DFT results

Crystal  Case  Theory  Remark  Result
Al in place of Zr paired with a vacancy of O at the 180° domain wall on (010) in polar orthorhombic (Pca21) ZrO2  with the tetragonal pattern reversed and the polar layers in register, which is locally Pbca, charge +1, defect at (0, 0, 0) and (-0.25, -0.25, 0.25) of the non-polar parent's cell, 3-fold O site, one defect per 54 Å² of wall  r2SCAN+rVV10  -  shortest bond of Al (at its best place at the wall) 1.81 Å; Bader charge of Al (at its best place at the wall) 2.59 e; shortest bond of Al (in its preferred domain) 1.81 Å; Bader charge of Al (in its preferred domain) 2.59 e
Al_Hf–V_O complex at the 180° (010) domain wall in orthorhombic Pca2_1 Hf0.5Zr0.5O2  with the tetragonal pattern reversed and the polar layers in register, which is locally Pbca, cations ordered in planes that alternate along c, charge +1, defect at (0, 0, 0) and (-0.25, -0.25, -0.25) of the non-polar parent's cell, 3-fold O site, one defect per 53 Å² of wall  r2SCAN+rVV10  the defect changes its form as the wall passes  shortest bond of Al (in its preferred domain) 1.83 Å; Bader charge of Al (in its preferred domain) 2.59 e